r²SCAN+rVV10, against HSE06's band edges run on arsenic(III) selenide (No. 12), Hᵢ center finished: depth ΔE of the deepest defect level from the closer of E_c and E_v = 0.32 eV, donor ionisation energy (E_C − E_D) = 0.32 eV, acceptor level above the VBM = 0.73 eV, defect formation energy of interstitial hydrogen in the +1 charge state for E_F at the top of the valence band = 0.76 eV